DFT results

Q: What does r2SCAN give for pyrochlore bismuth iridate ((111) plane strained biaxially by +1.5%, remaining dimensions unchanged)?
A: The 589 nm reflectivity is 13.05 %, the refractive index at 589 nm is 2.087, the extinction coefficient at 589 nm is 0.268, the refractive index at 193 nm is 1.606 and the extinction coefficient at 193 nm is 1.652.

Task: estimate the r2SCAN result for In2AlAs3 (Cmcm).
Answer: 589 nm reflectivity 49.02 %, refractive index at 589 nm 4.766, extinction coefficient at 589 nm 2.036, refractive index at 193 nm 1.281 and extinction coefficient at 193 nm 2.130

Task: estimate the mTASK result for Zr₆GaSi (P6̄m2, hexagonal).
Answer: 589 nm reflectivity 52.78 %, refractive index at 589 nm 3.244, extinction coefficient at 589 nm 3.078, refractive index at 193 nm 1.928 and extinction coefficient at 193 nm 2.181

Task: estimate the r2SCAN result for FeTlO₃ (R3̄, rhombohedral) (shear strain of +0.75% between the [11̄00] and [112̄0] directions).
Answer: 589 nm reflectivity 40.28 %, refractive index at 589 nm 3.036, extinction coefficient at 589 nm 2.011, refractive index at 193 nm 1.362 and extinction coefficient at 193 nm 1.601

Q: What does r2SCAN give for WNi₃AlGa (P4mm, tetragonal)?
A: The 589 nm reflectivity is 46.63 %, the refractive index at 589 nm is 3.095, the extinction coefficient at 589 nm is 2.535, the refractive index at 193 nm is 1.801 and the extinction coefficient at 193 nm is 2.365.

Task: estimate the PBEsol0 result for GeCl₃ (R3̄, rhombohedral) (under an applied pressure of 2 GPa) (remark: doubtful: the result may owe much to the strain of another method's geometry).
Answer: 589 nm reflectivity 8.514 %, refractive index at 589 nm 1.824, refractive index at 193 nm 2.053 and extinction coefficient at 193 nm 0.330

Q: What does PBEsol give for Ti₄TaCu₅ (P4/mmm, tetragonal)?
A: The 589 nm reflectivity is 52.04 %, the refractive index at 589 nm is 2.314, the refractive index at 193 nm is 1.314 and the extinction coefficient at 193 nm is 1.977.

In the lab, InSb (F-43m) at ambient pressure shows a refractive index of 3.96 (below the gap).
Task: estimate the PBEsol result for indium antimonide (Cmcm, orthorhombic) (under an applied pressure of 2 GPa).
Answer: 589 nm reflectivity 78.39 %, refractive index at 589 nm 2.839, extinction coefficient at 589 nm 6.148, refractive index at 193 nm 0.506 and extinction coefficient at 193 nm 2.255

Q: What does r2SCAN give for Zr₃Pt₂Si₄ (C2/m, monoclinic) (+0.75% (010) biaxial strain)?
A: The 589 nm reflectivity is 53.40 %, the refractive index at 589 nm is 3.401, the extinction coefficient at 589 nm is 3.134, the refractive index at 193 nm is 1.992 and the extinction coefficient at 193 nm is 2.267.

Task: estimate the r2SCAN result for PdIn₂F₅ (P4/mmm, tetragonal) (+2% (001) biaxial strain) (remark: doubtful: the k-mesh, or the interpolation on it, may be too coarse).
Answer: 589 nm reflectivity 3.846 %, refractive index at 589 nm 1.464 and extinction coefficient at 589 nm 0.137

Task: estimate the r2SCAN result for Re6CoNi (P-6m2).
Answer: 589 nm reflectivity 65.40 % and refractive index at 193 nm 1.254

Task: estimate the PBEsol result for ZnTi₂O₄ (Cmcm, orthorhombic).
Answer: 589 nm reflectivity 36.36 %, refractive index at 589 nm 1.245, extinction coefficient at 589 nm 1.669, refractive index at 193 nm 2.425 and extinction coefficient at 193 nm 1.250

Task: estimate the PBEsol result for Hf₃Ta₂WN₆ (P3m1, trigonal) (-3% strain applied along the [112̄0] axis).
Answer: 589 nm reflectivity 39.56 %, refractive index at 589 nm 3.106, extinction coefficient at 589 nm 1.922, refractive index at 193 nm 2.652 and extinction coefficient at 193 nm 1.740

Q: What does r2SCAN give for Lu₂IrCo (P4/mmm, tetragonal) (under an applied pressure of 2.5 GPa)?
A: The 589 nm reflectivity is 48.23 %, the refractive index at 589 nm is 2.913, the extinction coefficient at 589 nm is 2.683, the refractive index at 193 nm is 1.703 and the extinction coefficient at 193 nm is 2.237.

Q: What does PBEsol give for Lu2FeIn (P4/mmm) (on the lattice of Sc2FeIn)?
A: The 589 nm reflectivity is 50.00 %, the refractive index at 589 nm is 3.520, the extinction coefficient at 589 nm is 2.780, the refractive index at 193 nm is 1.407 and the extinction coefficient at 193 nm is 2.325.

Task: estimate the LDA result for Hf₄ZrRh (P4/mmm, tetragonal) (-1% strain applied along the [001] axis).
Answer: 589 nm reflectivity 56.43 %, refractive index at 589 nm 3.225, extinction coefficient at 589 nm 3.429, refractive index at 193 nm 1.199 and extinction coefficient at 193 nm 2.303

Task: estimate the r2SCAN result for LaCoC₂ (P4/nmm, tetragonal) (same cell size and shape as ScCoC₂).
Answer: 589 nm reflectivity 57.06 %, refractive index at 589 nm 2.845, extinction coefficient at 589 nm 3.423, refractive index at 193 nm 2.228 and extinction coefficient at 193 nm 1.838

Q: What does PBEsol give for Mg₃YTe₄ (Cmmm, orthorhombic)?
A: The 589 nm reflectivity is 25.48 %, the refractive index at 589 nm is 3.011, the extinction coefficient at 589 nm is 0.270, the refractive index at 193 nm is 1.151 and the extinction coefficient at 193 nm is 2.272.

Q: What does MS-B86bl give for WNi₇ (P6̄m2, hexagonal)?
A: The 589 nm reflectivity is 64.24 %, the refractive index at 589 nm is 3.970, the extinction coefficient at 589 nm is 4.439, the refractive index at 193 nm is 1.191 and the extinction coefficient at 193 nm is 1.762.

Q: What does r2SCAN+rVV10 give for LaTeO (Cmce, orthorhombic)?
A: The 589 nm reflectivity is 37.23 %, the refractive index at 193 nm is 1.944 and the extinction coefficient at 193 nm is 1.754.

Q: What does r2SCAN give for Hg₂Ge₂SeS (P2₁/m, monoclinic)?
A: The 589 nm reflectivity is 54.14 %, the refractive index at 589 nm is 4.250, the extinction coefficient at 589 nm is 3.083, the refractive index at 193 nm is 1.072 and the extinction coefficient at 193 nm is 1.975.

Task: estimate the PBEsol result for CuAsN₂ (P1, triclinic).
Answer: 589 nm reflectivity 24.59 %, refractive index at 589 nm 2.306, extinction coefficient at 589 nm 1.141, refractive index at 193 nm 2.090 and extinction coefficient at 193 nm 1.476

Q: What does PBEsol give for CaW₂O₆ (P3̄1m, trigonal)?
A: The 589 nm reflectivity is 8.410 %, the refractive index at 589 nm is 1.817, the extinction coefficient at 589 nm is 0.022, the refractive index at 193 nm is 1.864 and the extinction coefficient at 193 nm is 0.631.

Task: estimate the BEEF-vdW result for Rb2CsYF6 (Fm-3m).
Answer: 589 nm reflectivity 3.488 %, refractive index at 589 nm 1.459, extinction coefficient at 589 nm 0.000, refractive index at 193 nm 1.634 and extinction coefficient at 193 nm 0.089

Q: What does PBEsol give for In4Al2Sb3As3 (P-4m2) (+2.4% biaxial strain in the (001) plane, other dimensions held)?
A: The 589 nm reflectivity is 39.77 %, the refractive index at 589 nm is 3.858, the refractive index at 193 nm is 0.768 and the extinction coefficient at 193 nm is 2.093.

Task: estimate the r2SCAN result for Ta₂Zn (Fmmm, orthorhombic).
Answer: 589 nm reflectivity 51.69 %, refractive index at 589 nm 2.911, extinction coefficient at 589 nm 2.968, refractive index at 193 nm 1.523 and extinction coefficient at 193 nm 2.359

Q: What does r2SCAN give for Ru6Al4SiGe (C2/m) (+1% uniaxial strain along [100])?
A: The 589 nm reflectivity is 25.05 %, the refractive index at 589 nm is 2.361, the extinction coefficient at 589 nm is 1.142, the refractive index at 193 nm is 2.634 and the extinction coefficient at 193 nm is 1.167.

When unstrained C (diamond, Fd-3m) is measured, the refractive index is 2.42 (at 514.5 nm).
Task: estimate the rev-vdW-DF2 result for rhombohedral graphite (carbon) (R3̄m, rhombohedral) (+1% strain applied along the [0001] axis).
Answer: 589 nm reflectivity 27.96 %, refractive index at 589 nm 2.568, extinction coefficient at 589 nm 1.236, refractive index at 193 nm 0.942 and extinction coefficient at 193 nm 0.420

Task: estimate the r2SCAN result for NbPd₃Ge₂ (P6₃/mmc, hexagonal) (same cell size and shape as NbNi₃Ge₂).
Answer: 589 nm reflectivity 56.24 %, refractive index at 589 nm 3.214, extinction coefficient at 589 nm 3.409, refractive index at 193 nm 1.911 and extinction coefficient at 193 nm 2.070

Q: What does PBEsol give for Zr4WN4 (I4/m)?
A: The 589 nm reflectivity is 55.99 %, the refractive index at 589 nm is 2.969, the extinction coefficient at 589 nm is 3.351, the refractive index at 193 nm is 2.236 and the extinction coefficient at 193 nm is 1.750.

Task: estimate the HSE06 result for Ca3Ga2O6 (I4/mmm).
Answer: 589 nm reflectivity 9.319 %, refractive index at 589 nm 1.879, extinction coefficient at 589 nm 0.000, refractive index at 193 nm 2.175 and extinction coefficient at 193 nm 0.234

Task: estimate the PBEsol result for NbIr (P4/mmm, tetragonal) (+2% strain applied along the [001] axis).
Answer: 589 nm reflectivity 56.59 %, refractive index at 193 nm 1.136 and extinction coefficient at 193 nm 2.567